Calculated properties

Compound & Symmetry & Case & Functional & Remark & Result \\
\hline
MnSn$_{2}$NbO$_{8}$ (100) & Cmmm, no. 65 & 2 O termination above MnSn$_{2}$NbO$_{4}$ & r2SCAN+U & - & computed gap at face 0.32 eV \\
Ca4(CN2)N2 & Pnma & interstitial N, in the growth that favours it most & r2SCAN with HSE06 band edges & - & formation energy with Fermi level in mid gap 1.78 eV \\
Cu$_{2}$CdGeTeS$_{3}$ & Cm, no. 8 & Fe$_{\mathrm{Cu}}$ center, at the chemical potential limit most favorable to the defect & r2SCAN with HSE06 band edges & - & formation energy with Fermi level at valence band top (charge +1) -0.05 eV; formation energy with Fermi level at valence band top (charge 0) 0.87 eV; formation energy with Fermi level at valence band top (charge -1) 2.71 eV \\
diamond cubic Si & Fd-3m & B on Si's site next to interstitial Na & DFT-HSE06 & - & binding energy (positive if they attract) (Fermi level at the valence band's top) 0.28 eV; binding energy (positive if they attract) (Fermi level at mid-gap) 0.28 eV; binding energy (positive if they attract) (Fermi level at the conduction band's bottom) 0.28 eV; binding energy (positive if they attract) (between neutral defects) 1.42 eV \\
stannite-type Cu$_{2}$MgSnS$_{4}$ & - & Al$_{\mathrm{Sn}}$ center, at the chemical potential limit most favorable to the defect & r2SCAN with HSE06 band edges & - & formation energy with Fermi level at valence band top (charge 0) 1.01 eV; formation energy with Fermi level at valence band top (charge -1) 1.12 eV \\
CeNbO$_{4}$ (110) & C2/c, no. 15 & CeO termination above O, from the bulk band edges & r2SCAN+U & - & ionization potential 2.5 eV \\
BaPd$_{2}$SnBi (100) & P2$_{1}$/m, no. 11 & Sn termination above Pd & r2SCAN+rVV10 & - & surface energy 0.9 J/m2 \\
InSiO3 & P-31m & C on O's site & r2SCAN with HSE06 band edges & - & emission width at 300 K (electron capture at charge 0) 0.65 eV \\
hexagonal perovskite Ba$_{5}$Ta$_{4}$O$_{15}$ & - & vanadium atom occupying a Ta lattice site, Wyckoff site 2c, atomic coordinates 0, 0, 0.31 & r2SCAN with HSE06 band edges & - & unpaired electrons (charge +3) 1; unpaired electrons (charge +2) 0.00; unpaired electrons (charge 0) 0.00; unpaired electrons (charge -1) 1 \\
Laves phase U$_{2}$Fe$_{3}$Ge (0001) & - & U termination above Ge and, on the other side, 3 Fe termination above U & DFT-r2SCAN & - & mean surface energy 1.72 J/m²; mean tensile surface stress averaged over directions 2.3 N/m \\
AgHg$_{2}$GaS$_{4}$ & I$\bar{4}$2m, no. 121 & Si$_{\mathrm{Ga}}$ center, at the chemical potential limit most favorable to the defect & r2SCAN with HSE06 band edges & - & formation energy with Fermi level in mid gap -0.37 eV \\
HfZrO$_{4}$ & Pc, no. 7 & Sc$_{\mathrm{Hf}}$–Y$_{\mathrm{Hf}}$ pair, ordered alloy structure & DFT-HSE06 & - & metastable transition level above valence band (0/-1) 1.09 eV; metastable transition level below conduction band (0/-1) 4.49 eV; metastable transition level above valence band (-1/-2) 0.93 eV; metastable transition level below conduction band (-1/-2) 4.65 eV \\
sodalite-type Cd$_{4}$Al$_{6}$O$_{12}$Te (100) & - & a half layer of Al termination above 2 Cd & DFT-r2SCAN & - & filled surface states above valence top 1.75 eV; tensile surface stress averaged over directions -2.2 N/m \\
CsSnSe$_{3}$ (100) & P$\bar{1}$, no. 2 & Se termination above CsSnSe, from the bulk band edges & DFT-HSE06 & - & ionization potential 5.7 eV \\
Zn3(BO3)2 & P-1 & (100) surface, ending in half a plane of Zn2O4 over Zn, from the bulk band edges & DFT-HSE06 & - & electron affinity 3.4 eV \\
YbAuIn (10$\bar{1}$0) & P$\bar{6}$2m, no. 189 & In termination above Au & DFT-r2SCAN & - & work function 4.1 eV \\
Ga2TeSe4 & I4/m & Te vacancy, in the growth that favours it most & r2SCAN+rVV10 with HSE06 band edges & - & formation energy with Fermi level in mid gap 0.63 eV \\
InGaS3 & Cmc21 & In vacancy & r2SCAN+rVV10 with HSE06 band edges & further charges may be stable & transition level above valence band (-2/-3) 1.89 eV; transition level below conduction band (-2/-3) 0.88 eV \\
monoclinic HfO$_{2}$ & - & N$_{\mathrm{i}}$–N$_{\mathrm{i}}$ pair & DFT-HSE06 & the host may rearrange around N_i–N_i(-4); N_i–N_i(-4) may not be converged; N_i–N_i(-6) can rearrange into a lower defect; N_i–N_i(-6) is lower with its parts further apart; the host may rearrange around N_i–N_i(-6); N_i–N_i(-6) may not be converged & transition level above valence band (-4/-6) 4.99 eV; transition level below conduction band (-4/-6) 0.69 eV \\
cassiterite (SnO$_{2}$) & - & La$_{\mathrm{Sn}}$ center & DD-RSH-CAM & further charges may be stable & emission width at 300 K (electron capture at charge 0) 0.71 eV \\
Ba$_{5}$Bi$_{3}$O (001) & I4/mcm, no. 140 & 1.5 Ba (out of 2 Ba) termination above BiO, from the bulk band edges & r2SCAN+rVV10 & - & ionization potential 2.6 eV \\
CsCdBr3 & P63/mmc & - & r2SCAN+rVV10 with HSE06 band edges & only lower bounds & p type limit above valence band 0.03 eV; n type limit below conduction band 0.85 eV \\
SrBiS2F & P4/nmm & self-trapped hole & r2SCAN+rVV10 & By its imaginary polar vibration the perfect crystal would distort at 0 K, and these numbers are for the undistorted form; no self-trapped carrier was found & trapping energy 0.00 eV \\
NiGa2O4 & P4122 & (110) surface, ending in half a plane of Ga over NiGaO4 & r2SCAN+U & - & filled surface states above valence top 0.66 eV; tensile surface stress averaged over directions -0.1 N/m \\